r2SCAN predicts that Co on Ti's site in anatase TiO2 (I41/amd) (net spin 2 μB at charge +1 and 1 μB at charge 0) (remark: the same atoms are lower as another defect; the host also self-traps holes; such energies were too low in their lab check) has an E_opt (vertical), hole photoionization to the valence band from charge +1 of 1.29 eV.
r2SCAN gives zirconium at a substitutional site in diamond (C) (spin-polarized, total moment 0 μB at charge state 0 and 1 μB at charge state -1) (remark: such energies were too low in their lab check) a vertical defect-to-conduction-band transition energy, initial charge -1 of 0.22 eV and a vertical luminescence energy for valence-band hole capture, initial defect charge -1 of 4.13 eV.
HSE06 gives a vacancy of As next to interstitial H in zinc-blende GaAs (F-43m) (net spin 0 μB at charge 0 and 1 μB at charge -1, in a metastable form at charge 0 and -1) (remark: one charge is never the lowest (negative U); such energies were too low in their lab check) a vertical defect-to-conduction-band transition energy, initial charge -1 of 0.54 eV and a vertical luminescence energy for valence-band hole capture, initial defect charge -1 of 0.81 eV.
HSE06 predicts that a sulfur-for-oxygen substitution in HfZrO4 (Pc, monoclinic) (O site, CN = 2 Hf + 2 Zr, ⟨d⟩ = 2.19 Å, M = 1 μB (q = +5) and 0 μB (q = +4), metastable geometry for q = +4) (remark: it has rearranged away from the named sites; one charge is never the lowest (negative U); an unsure charge correction; a lower structure may be missing; the host also self-traps holes; such energies were too low in their lab check) has an E_opt (vertical), hole photoionization to the valence band from charge +5 of 3.33 eV.
DD-r2SCAN predicts that a carbon-for-oxygen substitution in monoclinic ZrO2 (P21/c, monoclinic) (on O bonded to 4 Zr at 2.21 Å on average, magnetization 0 μB per cell at charge 0 and 1 μB per cell at charge -1, not the lowest-energy form at charge 0) (remark: one charge is never the lowest (negative U); a lower electronic state was found; such values missed their lab check) has a vertical defect-to-conduction-band transition energy, initial charge -1 of 4.98 eV.
DD-r2SCAN gives an osmium-for-titanium substitution in tetragonal SrTiO3 (I4/mcm, tetragonal) (spin-polarized, total moment 1 μB at charge state -1 and 0 μB at charge state -2) (remark: depends on the cell's size; may include a distortion of the host itself; such values missed their lab check) a vertical defect-to-conduction-band transition energy, initial charge -2 of 1.01 eV and a vertical luminescence energy for valence-band hole capture, initial defect charge -2 of 2.74 eV.
HISS gives the ruthenium interstitial in 4H-SiC (spin-polarized, total moment 1 μB at charge state +1 and 0 μB at charge state 0, not the lowest-energy structure but a metastable one at charge state 0) (remark: one charge is never the lowest (negative U); a lower electronic state was found; such values missed their lab check) a vertical defect-to-conduction-band transition energy, initial charge 0 of 1.46 eV and a vertical luminescence energy for valence-band hole capture, initial defect charge 0 of 2.22 eV.
HISS predicts that Ge on Si's site next to interstitial F in diamond cubic Si (Fd-3m) (net spin 1 μB at charge 0 and 0 μB at charge -1, in a metastable form at charge -1) (remark: one charge is never the lowest (negative U); it has rearranged away from the named sites; the pair isn't bound at some charges; one charge would lose its carrier to a band; such values missed their lab check) has a vertical defect-to-conduction-band transition energy, initial charge -1 of 0.12 eV and a vertical luminescence energy for valence-band hole capture, initial defect charge -1 of 1.31 eV.
HISS predicts that a tin–vacancy defect pair (Sn_In–Vac_O) in bixbyite In2O3 (Ia-3, cubic) (In site in a shell of 6 O, mean radius 2.19 Å, charge states +3 and +2 with net moments of 0 μB and 1 μB respectively) (remark: one charge is never the lowest (negative U); the pair isn't bound at some charges; such values missed their lab check) has a vertical defect-to-conduction-band transition energy, initial charge +2 of 1.46 eV.
r2SCAN predicts that a silicon–vacancy defect pair (Si_Al–Vac_N) in AlN (spin-polarized, total moment 0 μB at charge state 0 and 1 μB at charge state -1) (remark: such energies were too low in their lab check) has a vertical defect-to-conduction-band transition energy, initial charge -1 of 1.60 eV, a vertical luminescence energy for valence-band hole capture, initial defect charge -1 of 3.30 eV and an E_opt (vertical), hole photoionization to the valence band from charge 0 of 4.88 eV.
r2SCAN gives a vacancy of Si next to interstitial O in zinc-blende SiGe (F-43m) (an ordered alloy, net spin 1 μB at charge -1 and 0 μB at charge -2) (remark: the same atoms are lower as another defect; such energies were too low in their lab check) a vertical defect-to-conduction-band transition energy, initial charge -2 of 0.21 eV and a vertical luminescence energy for valence-band hole capture, initial defect charge -2 of 0.57 eV.
HSE06 predicts that a sulfur–vacancy defect pair (S_O–Vac_O) in β-Ga2O3 (on O bonded to 3 Ga at 1.91 Å on average and O bonded to 3 Ga at 1.91 Å on average, magnetization 1 μB per cell at charge +1 and 0 μB per cell at charge 0, not the lowest-energy form at charge 0) (remark: one charge is never the lowest (negative U); such energies were too low in their lab check) has a vertical defect-to-conduction-band transition energy, initial charge 0 of 2.89 eV.
HISS predicts that a mercury-for-aluminum substitution in sapphire (Al2O3) (spin-polarized, total moment 0 μB at charge state -1 and 1 μB at charge state -2) (remark: such values missed their lab check) has a vertical defect-to-conduction-band transition energy, initial charge -2 of 2.75 eV and a vertical luminescence energy for valence-band hole capture, initial defect charge -2 of 6.70 eV.
DD-r2SCAN predicts that a nitrogen-for-oxygen substitution in rhombohedral LaAlO3 (spin-polarized, total moment 1 μB at charge state +2 and 2 μB at charge state +1, not the lowest-energy structure but a metastable one at charge state +1) (remark: one charge is never the lowest (negative U); such values missed their lab check) has a vertical defect-to-conduction-band transition energy, initial charge +1 of 2.69 eV and a vertical luminescence energy for valence-band hole capture, initial defect charge +1 of 3.56 eV.
HISS predicts that a fluorine-for-oxygen substitution in C-type Y2O3 (spin-polarized, total moment 1 μB at charge state 0 and 0 μB at charge state -1, not the lowest-energy structure but a metastable one at charge state -1) (remark: a lower electronic state was found; such values missed their lab check) has a vertical defect-to-conduction-band transition energy, initial charge -1 of 1.11 eV.
DD-r2SCAN gives a technetium-for-silicon substitution in beta-Si3N4 (spin-polarized, total moment 2 μB at charge state -5 and 1 μB at charge state -6) (remark: an unsure charge correction; such values missed their lab check) a vertical defect-to-conduction-band transition energy, initial charge -6 of 1.47 eV and a vertical luminescence energy for valence-band hole capture, initial defect charge -6 of 5.48 eV.
DD-r2SCAN gives a chlorine-for-tellurium substitution in ZnTe (spin-polarized, total moment 1 μB at charge state 0 and 0 μB at charge state -1) (remark: one charge is never the lowest (negative U); such values missed their lab check) a vertical defect-to-conduction-band transition energy, initial charge -1 of 1.75 eV and a vertical luminescence energy for valence-band hole capture, initial defect charge -1 of 0.74 eV.
r2SCAN gives a boron-for-magnesium substitution in MgO (spin-polarized, total moment 1 μB at charge state 0 and 0 μB at charge state -1) (remark: such energies were too low in their lab check) a vertical defect-to-conduction-band transition energy, initial charge -1 of 2.92 eV and a vertical luminescence energy for valence-band hole capture, initial defect charge -1 of 2.77 eV.
HISS gives Ge on Al's site in zinc-blende AlAs (F-43m) (net spin 0 μB at charge +1 and 1 μB at charge 0) (remark: such values missed their lab check) a vertical defect-to-conduction-band transition energy, initial charge 0 of 0.47 eV, a vertical luminescence energy for valence-band hole capture, initial defect charge 0 of 1.91 eV and an E_opt (vertical), hole photoionization to the valence band from charge +1 of 2.37 eV.
HSE06 predicts that Os on Cd's site in zinc-blende CdTe (F-43m) (net spin 2 μB at charge 0 and 3 μB at charge -1) (remark: the spin is unsure; a lower electronic state was found; such energies were too low in their lab check) has a vertical defect-to-conduction-band transition energy, initial charge -1 of 0.38 eV and a vertical luminescence energy for valence-band hole capture, initial defect charge -1 of 1.13 eV.
HSE06 gives Nb on Hf's site next to Si on Hf's site in monoclinic HfO2 (P21/c) (net spin 1 μB at charge +2 and 0 μB at charge +1) (remark: the same atoms are lower as another defect; the host also self-traps holes; such energies were too low in their lab check) an E_opt (vertical), hole photoionization to the valence band from charge +2 of 2.02 eV.